{"compound": "silicon-I", "system": "substitutional Au dopant, spin-polarized, total moment 1 μB at charge state 0 and 0 μB at charge state -1", "method": "DD-r2SCAN + one-dimensional multiphonon theory with HSE06 coupling", "remark": "the spin is unsure; the carrier changes its orbital on the way; from an extrapolated curve; other routes probably dominate; such values missed their lab check badly, and real capture can be far faster", "direct non-radiative multiphonon capture cross-section for holes at room temperature, defect initially in charge state -1 [cm²]": 2.6e-19}
{"compound": "4H-silicon carbide", "space_group": "P6₃mc", "system": "Mo in an interstitial position, spin-polarized, total moment 3 μB at charge state +3 and 2 μB at charge state +2", "method": "HISS + one-dimensional multiphonon theory with HSE06 coupling", "remark": "the spin is unsure; the repulsion is overstated; such values missed their lab check badly, and real capture can be far faster", "direct non-radiative multiphonon capture cross-section for holes at room temperature, defect initially in charge state +2 [cm²]": 9.5e-21}
{"compound": "beta-Si3N4", "space_group": "P63/m", "system": "interstitial Pt, net spin 0 μB at charge 0 and 1 μB at charge -1", "method": "r2SCAN + one-dimensional multiphonon theory with HSE06 coupling", "remark": "one charge is never the lowest (negative U); such values missed their lab check badly, and real capture can be far faster", "direct multiphonon-emission cross section for conduction-band electron capture at room temperature, q = 0 [cm²]": 4.6e-16}
{"compound": "corundum (alumina)", "system": "P on the Al site, spin-polarized, total moment 0 μB at charge state -2 and 1 μB at charge state -3", "method": "HSE06 + one-dimensional multiphonon theory", "remark": "one charge is never the lowest (negative U); such values missed their lab check badly, and real capture can be far faster", "direct multiphonon-emission cross section for conduction-band electron capture at room temperature, q = -2 [cm²]": 6.1e-23, "direct multiphonon-emission cross section for conduction-band electron capture at 450 K, q = -2 [cm²]": 1.4e-21, "electron capture coefficient C_n at room temperature by direct multiphonon capture, initial charge state -2 [cm³/s]": 1.1e-15, "activation energy of the electron capture cross-section near 300 K, charge state -2 [eV]": 0.22}